First-principles data

Crystal  Space group  System  Method  Remark  Result
Ca3V2O8  C2/m, no. 12  Ti_V defect, 1 out of 8  r²SCAN  -  cell spin magnetic moment 1 Bohr magnetons; largest on-site spin moment 0.658 Bohr magnetons
ZnGa2Se4  P-42m, no. 111  As_Se defect, 1 out of 16  r²SCAN+rVV10  -  cell spin magnetic moment 1 Bohr magnetons; largest on-site spin moment 0.396 Bohr magnetons
CaSO4  I41/a, no. 88  neutral Va_S defect, 24 atoms/cell  r²SCAN  -  cell spin magnetic moment 2 Bohr magnetons; largest on-site spin moment 0.426 Bohr magnetons
Co2PdNi  P-6m2, no. 187  neutral Va_Ni defect, 36 atoms/cell  r²SCAN  doubtful  cell spin magnetic moment 43.98 Bohr magnetons